DFT results

formula & symmetry & system & theory & remark & result \\
\hline
yttrium-doped wurtzite GaN (16.7% of cation sites) & - & (0001) film, ε$_{xx}$ = ε$_{yy}$ = 0%, single SQS cell (Ga$_{40}$Y$_8$N$_{48}$) & DFT (LDA) & not checked against measurements & static k value perpendicular to the c-axis at fixed strain 10.85; static k value along c at fixed strain 12.81 \\
a-InGaO (In:Ga = 1:1) & - & Ga atom (bonded to 4 O; 3.95 Å from the defect) at an O vacancy (charge +2; the missing O was bonded to 2 In and 1 Ga; nearest metals In at 2.2 Å, In at 2.4 Å, Ga at 2.8 Å, Ga at 3.1 Å and Ga at 3.4 Å) & LAK on r²SCAN geometries & such values missed their lab check; a learned potential made the glass; includes a lasting rearrangement of the glass & ⁷¹Ga QCC (C_Q) 17.7 MHz \\
SiC & P63mc & 4H polytype & RPBE & - & a 3.107 Å; unit cell dimension c 10.173 Å \\
reaction [Ru(NO$_3$)(H$_2$O)$_5$]²⁺ ⇌ [Ru(NO$_3$)(OH)(H$_2$O)$_4$]⁺ + H⁺ in aqueous solution & - & ligand, in any protonation state: nitrate & PBE0-D3(BJ)/SMD//B3LYP-D4 with no outer waters and a literature proton hydration energy & the same calculation in ωB97M-V/SMD missed its lab check; the method's mean absolute error on like measurements is 4.1 log units; a structure keeps a stray imaginary mode & acid dissociation constant (pKa) at 25 °C -2.4 \\
wurtzite Al0.75Sc0.25N with In on 16.7% of the cation sites & - & stress-free, one quasi-random Al28Sc12In8N48 cell, uniform polarization reversal through the layered hexagonal structure & HSE06 on r²SCAN+rVV10 geometries & - & calculated electronic band gap (at the transition state) 3.16 eV \\
cubic boron arsenide & - & carbon dopant on a boron site (CB), under the most favourable growth conditions for the dopant, Δμ_C = 0 eV and Δμ_B = -0.24 eV relative to the elemental phases & r²SCAN with HSE06 band edges & the defect may not keep this charge in a larger cell; not checked against measurements & defect formation energy ΔH$_D$,q (q = -1, E$_F$ = E$_V$) 5.51 eV \\
cubic Mo$_3$Al & Pm$\bar{3}$n & vacancies created by randomly removing Al atoms, 6.2 defects per 100 lattice sites, i.e. 25% of the Al sublattice, static lattice, directionally averaged & r²SCAN + Kubo-Greenwood on PBEsol geometries & not checked against measurements & residual resistivity ρ$_0$ 80.4 μΩ cm; ρ$_{res}$/c (c = defect concentration) 13 μΩ cm per % of sites \\
PbHfO$_3$ with the perovskite structure & - & R3c phase, no external stress & r²SCAN+rVV10 & not checked against measurements & O contribution to the valence band maximum 0.69; Pb contribution to the valence band maximum 0.29; proportion of the conduction band edge derived from lead states 0.63; proportion of the conduction band edge derived from oxygen states 0.28; proportion of the conduction band edge derived from hafnium states 0.08 \\
monolayer MoS2, with one top S in 16 missing & - & etch step CHF3(g) → CHF2 (on 1 S) + F (on 2 Mo) (CHF3 breaking its C-F bond), in-plane supercell area: 1.40 nm2 & transition-state theory on HSE06-D3(BJ)//r²SCAN+rVV10 & not checked against measurements & lg(r/s⁻¹) per free surface site at 25 °C, starting from the gas at a pressure of 1 Torr -25.5; lg(r/s⁻¹) per free surface site at 250 °C, starting from the gas at a pressure of 1 Torr -13.4; lg(r/s⁻¹) per free surface site at 600 °C, starting from the gas at a pressure of 1 Torr -6.7; lg(k/s⁻¹) at 25 °C, reactant already adsorbed -18.7; lg(k/s⁻¹) at 250 °C, reactant already adsorbed -5.4 \\
Ta(NMe2)5 adsorbed on bare W(110) & - & coverage 0.88 per nm², intact & r²SCAN+rVV10 & partly dissociated, with a bond stretched by over 18%; at best metastable, as a reacted form is lower in r2SCAN+rVV10 & length of the shortest adsorbate-to-surface Ta-W bond 2.93 Å; length of the shortest adsorbate-to-surface C-W bond 2.63 Å; length of the shortest adsorbate-to-surface N-W bond 2.19 Å; length of the shortest adsorbate-to-surface H-W bond 2.07 Å; largest Δr(Ta–N) upon adsorption 0.499 Å; largest Δr(C–H) upon adsorption 0.036 Å \\
monoclinic hafnium dioxide & - & interstitial titanium (Ti$_{i}$) & G0W0 from r²SCAN + r²SCAN relaxation energies & a lower state may be missing; less sure for a partly filled d or f shell; an unsure finite-size correction; the host's gap may be too narrow; not converged with the cell's size; not checked against measurements & E(4+/3+) - E$_{VBM}$ 2.42 eV; E(3+/2+) - E$_{VBM}$ 3.35 eV \\
reaction Ta(HN(CH3)2)(N(CH3)2)2N* → Ta(N(CH3)2)2N* + HN(CH3)2* on N-terminated ε-TaN(10-11) & - & - & rev-vdW-DF2 & - & Ta–N distance in the transition state, breaking bond 4.09 Å; imaginary frequency of the transition state (magnitude, rigid slab) 81 cm^-1; Q$_{ads}$^TS (Bader, net) -0.29 e; ZPE difference between transition state and initial state -0.06 eV \\
wurtzite beryllia & - & fluorine dopant on an oxygen site (FO), in the q = +1 charge state & DFT-r2SCAN & - & shortest F–Be distance around F (×3) 1.81 Å; spring constant along the F–Be axis for each of the 3 nearest Be atoms -1.1 eV/Å²; separation between fluorine and its 4th closest neighboring beryllium atom 1.89 Å; bond-stretching force constant k between F and its 4th closest Be atom -2.1 eV/Å² \\
thermal ALD of Ru on Ru(0001) from Ru(dmbd)(CO)3, then O2, then H2 & - & doses: 10 Pa for 2 s then 100 Pa for 10 s then 100 Pa for 10 s, with 5 s purges, dmbd: 2,3-dimethylbutadiene & a mean-field microkinetic model on r²SCAN+rVV10//rev-vdW-DF2 (worse than guessing on published processes) & this model missed its lab check; the model has no sink for the precursor's carbon, so any that stays limits growth & onset temperature of the ALD window in a scan from 50 to 400 °C 200 °C \\
initially clean amorphous InGaZnO$_4$ after adsorption of 6.0 HF/nm² & - & in-plane supercell area: 1.16 nm2 & r²SCAN+rVV10 & a rebuilt layer, which a real surface needn't reach; one patch of a glass that a learned potential made & q_H from Bader charge analysis, averaged over added H with 1 O in the first coordination shell 0.61 e; d(H-O), mean for added H bonded to 1 O 0.972 Å \\
initially bare Si0.5Ge0.5(100), with buckled dimers (p(2×2)), after adsorbing 4.9 HF per nm² & - & 1.23 nm² cell & r²SCAN+rVV10 & a rebuilt layer, which a real surface needn't reach; one random arrangement of the alloy & average Bader charge before modification on lifted surface Si bonded to 3 added F -0.15 e; average Bader charge after modification on lifted surface Si bonded to 3 added F 2.12 e; average length of the intact Si–Si back bonds before surface modification, for a lifted surface Si that binds 3 added F 2.322 Å; average length of the intact Si–Si back bonds after surface modification, for a lifted surface Si bonded to 3 added F 2.315 Å \\